formula; space group; case; functional; remark; result
ScInAlN₃; P3m1; neutral vacant nitrogen site (next to 3 In and 1 Sc), 48-atom cell; r2SCAN meta-GGA; doubtful: two programs disagree under PBEsol; net spin magnetic moment per cell 1 Bohr magnetons
MgCdZn2O4; I-4m2; -; DFT (PBEsol); -; "elastic stiffness c33 264.5 GPa; elastic stiffness c44 79.22 GPa; ν_VRH 0.317; polycrystalline longitudinal sound velocity 6.279 km/s; transverse elastic wave velocity in the polycrystal 3.252 km/s; Debye temperature ΘD from the average sound velocity 493.8 K"
(112̄0) Cd₂SnS₂Se surface; P3m1; 4.0 Å film; DFT (PBEsol); -; ionisation energy 5.64 eV
A15 niobium-germanium; Pm3̄n; iron replacing germanium, 1 in 8; HSE06 hybrid DFT; -; ΔE_sub 3.03 eV
TiHf6Zr2; Amm2; -; r2SCAN+rVV10; -; V/N 21.4 Å3/atom
MgCdHgZnS₄; I4̄; -; HSEsol; -; computed E_gap 2.31 eV
MnCo₄Te₆; R3̄; -; PET-OMat-S (machine-learned potential); not the ground state; ΔHf -0.11 eV atom⁻¹
two-layer pseudowollastonite (calcium metasilicate); C2/c; tantalum replacing calcium (site 2 of 2), 1 in 6; HSE06 hybrid DFT; -; "cell parameter a 11.76 Å; unit-cell edge length b 6.714 Å; c-axis lattice parameter 10.67 Å; average of the 8 shortest interatomic distances from the doping site 2.492 Å; atomic volume change ΔΩ/Ω0 -1.149 %"
Hf₃TiS₂Se₆; C2; atomically thin sheet, 2 layers; HSEsol; -; EA 5.25 eV
(001) calcium hexafluorotitanate surface; Fm3̄m; 4.1 Å film; r2SCAN+D3(BJ); -; ionisation energy 9.44 eV
(101̄0) ScNb₂B₆ surface; P6/mmm; 4.6 Å film; DFT-LDA; doubtful: it includes the strain energy of another functional's geometry; surface energy σ 4.37 J m-2
Ag₁₉AuSn₈; P1; -; vdW-DF-cx; -; N(E) within ~0.4 eV of EF 0.315 states/eV per atom
Ba2CaMoO6; C2/m; -; HLE17; -; computed E_gap 2.41 eV
Sc4As3Se; Pm-3m; neutral O interstitial, 32-atom cell, from the pure elements; SevenNet-l3i5 (machine-learned potential); -; energy of formation -2.55 eV
Ca₃LaSn₁₂; P4/mmm; -; optB88-vdW; -; N(E) within ~0.4 eV of EF 0.465 states/eV per atom
Nb₃MoCo₃; P6mm; -; r2SCAN meta-GGA; -; "D_calc 9.299 g/cm³; average nearest-neighbor distance 2.512 Å; cell parameter a 4.862 Å; c-axis lattice parameter 4.811 Å; average bond length from Mo to its 14 closest atoms 2.809 Å; average bond length from Nb to its 14 closest atoms 2.863 Å"
MgCo₂P₂; I4/mmm; strontium replacing magnesium, 1 in 5; PET-OMat-S (machine-learned potential); -; ΔE_sub -0.32 eV
YNi₂Cu; R3̄m; -; PET-OMat-S (machine-learned potential); -; "elastic stiffness c44 23.17 GPa; ν_VRH 0.332; polycrystalline longitudinal sound velocity 4.560 km/s; transverse elastic wave velocity in the polycrystal 2.285 km/s; Debye temperature ΘD from the average sound velocity 302.2 K"
(100) FeCoPt₂ surface; I4/mmm; 3.8 Å film; r2SCAN meta-GGA; -; total magnetic moment per atom 1.57 μB per atom
La2Rh4ZnGa3; P-4m2; neutral Ga vacancy (4-fold site), 30-atom cell; rev-vdW-DF2; doubtful: the cell's symmetry or starting geometry may have kept it from a lower structure; N(E) within ~0.4 eV of EF 0.494 states/eV per atom
Sr₂AuCu₃As₄; P4̄m2; -; HSE06 hybrid DFT; -; N(E) within ~0.4 eV of EF 0.281 states/eV per atom
CoAg2Al2; R3m; (11-20) surface, 4.2 Å film; PBEsol+DMFT; -; "max. long-lived d moment (PM state) 1.325 Bohr magnetons; maximum equal-time d-shell moment 1.743 Bohr magnetons; quasi-particle mass in units of the bare band mass 3.033"
barium uranate; Pbcm; neutral fluorine interstitial defect, 24-atom cell; DD-RSH-CAM; -; "computed HOMO-LUMO gap 3.963 eV; net spin magnetic moment per cell 1 Bohr magnetons; maximum site-projected spin moment 0.821 Bohr magnetons"
MnFeCoNi; P3m1; -; r2SCAN meta-GGA; doubtful; V/N 11.8 Å3/atom